tin selenohypodiphosphate (space group P2$_{1}$/c) by r2SCAN+rVV10 => crystal density 4.97 g/cc, energy relative to competing phases 12 meV atom⁻¹, atomization energy per atom 3.32 eV per atom [measured: density = 5.056 g/cm³ (single crystal, calculated from X-ray cell)]
AgRu$_{2}$Mn$_{6}$ (space group I4/mmm) by r²SCAN => formation energy -0.09 eV per atom
K4NaMn6Sb6 (space group I4/mmm) by GGA-PBE => cell volume per atom 27.7 Å³ per atom
Ba3Al2Ge2 (space group Immm) by GGA-PBE => cell volume per atom 32.3 Å³ per atom
Pb$_{3}$Pd$_{9}$Na$_{8}$ (space group R$\bar{3}$m) by r²SCAN => cell volume per atom 20.1 Å³ per atom
BOF (space group Pna21) by r2SCAN+D4 => net magnetization 0.00 μB/atom
ZrIBr (space group Pmn2$_{1}$) by r2SCAN+rVV10 => cell volume per atom 29.1 Å³ per atom
TiMnO$_{4}$ (space group P2$_{1}$/m) by r2SCAN+U => cell volume per atom 10.7 Å³ per atom
FeMg$_{2}$H$_{5}$ (space group I4/mmm) by r²SCAN => formation energy -0.28 eV per atom
thallium pyrovanadate (space group P$\bar{3}$m1) by r²SCAN => crystal density 7.21 g/cc, energy relative to competing phases -17 meV atom⁻¹, atomization energy per atom 4.74 eV per atom [measured: Tl4V2O7 (phase not stated): density = 8.21 g/cm³ (292 K)]
K$_{4}$O$_{4}$C (space group C2/m) by r²SCAN => calculated E$_{g}$ (direct) 1.85 eV
Li3Al2H8(BH4) (space group C2) by DD-RSH-CAM => calculated bandgap difference (lowest direct − fundamental, DD-RSH-CAM) 0.58 eV
FeNbCl6 (space group C2) by r2SCAN+U => formation energy -1.38 eV per atom
GaBiO$_{3}$ (space group Cm) by r²SCAN => crystal density 8.30 g/cc, energy relative to competing phases 27 meV atom⁻¹, atomization energy per atom 4.37 eV per atom
WEuCa$_{2}$O$_{6}$ (space group R3) by r²SCAN => cell volume per atom 13.4 Å³ per atom
Cr$_{2}$MoC$_{2}$ (space group Cmcm), no spin by r²SCAN => crystal density 7.66 g/cc, atomization energy per atom 5.45 eV per atom, DOS(E$_{F}$) 0.646 per eV per atom